Calculated properties

Formula  Symmetry  System  Theory  Remark  Result
orthorhombic Ta₅Nb₅Mn₂  Pmma, no. 51  (2+2) SL  DFT-r2SCAN  -  formation energy from the elements 0.05 eV atom⁻¹
Cr2Fe4CoRu  P-4m2  1 + 1 superlattice  DFT-r2SCAN  doubtful  magnetization M 0.86 Bohr magnetons per atom
trigonal Zr₃Ti₃CN₂  P3̄1m, no. 162  (2+2) SL  DFT-HSE06  doubtful: a missing or small moment may come from starting with too little spin, or none  maximum atom-resolved spin moment 0.000 μB
MoWFe2Pt4  P4/mmm  1 + 1 superlattice  HISS  -  magnetization M 0.88 Bohr magnetons per atom